Computed values

B3LYP-D4/C-PCM predicts that the third intermediate in the aqueous cleavage of the Si-O bond of SiF3-OSi(OH)2F (a cluster model of SiO2) by HF with H3O⁺ (3 further explicit waters, etchant at 1 mol/L, its parts already together, associative path; at this point: adduct) has a Si-O bond distance (bond to the leaving group) of 1.959 Å.